Calculated properties

Calculations on the (100) surface of MnP-type PtGe (8.6 Å film) with LDA yield a vacuum work function of 5.1 eV.
Calculations on the (100) surface of TaNb3N4 (space group No. 44) (4.4 Å film) with GGA-PBEsol yield a vacuum work function of 4.1 eV.
With GGA-PBEsol, we obtain for the (110) surface of Fe2RhCo (space group No. 225) (4.1 Å film) a vacuum work function of 4.8 eV.
Calculations on the (11-20) surface of hexagonal MoP (9.6 Å film) with GGA-PBEsol yield a vacuum work function of 4.6 eV.
With rev-vdW-DF2, we obtain for a (100)-cut slab of TaWGe2Si2 (about 8 Å thick (on the ordered crystal's own axes), with Zr for the outermost Ge) a vacuum work function of 3.3 eV.
With r²SCAN, we obtain for the (100) surface of CoNi2Si6 (space group No. 71) (5.7 Å film) a vacuum work function of 5.0 eV.
Calculations on the (11-20) surface of WMo2CrN4 (space group No. 164) (7.0 Å film) with r²SCAN (remark: doubtful) yield a vacuum work function of 4.3 eV.
Calculations on a (110)-cut slab of NbC (about 13 Å thick, with W for the outermost Nb) with GGA-PBEsol yield a vacuum work function of 4.8 eV.